- initially bare Al(110), then modified (added O: 4.4 per nm²), recoil ejection of O from the surface, kick along the outward normal to the O atom, which has 2 O-Al bonds to the surface and is outermost, 0.90 nm² cell at 0 K, one trajectory after a recoil of 10.63 eV: r²SCAN molecular dynamics O restoring force (t = 4.87 fs) 5.03 eV/Å, O restoring force (t = 10.43 fs) 5.80 eV/Å, O restoring force (t = 16.18 fs) 4.12 eV/Å, O restoring force (t = 25.02 fs) 1.51 eV/Å, O restoring force (t = 35.67 fs) 1.13 eV/Å, O restoring force (t = 48.05 fs) 0.80 eV/Å
- bare α-MoO3(010), recoil ejection of O from the surface, one trajectory with 10.34 eV imparted along the outward normal to O lying 1.95 Å below the uppermost atom and held to the surface by 2 O-Mo bonds, 1.29 nm² surface cell at 0 K: r²SCAN molecular dynamics O restoring force (t = 4.88 fs) 2.80 eV/Å, O restoring force (t = 10.13 fs) 5.27 eV/Å, O restoring force (t = 15.29 fs) 6.05 eV/Å, O restoring force (t = 22.89 fs) 2.87 eV/Å, O restoring force (t = 32.34 fs) 2.29 eV/Å, O restoring force (t = 44.76 fs) 1.38 eV/Å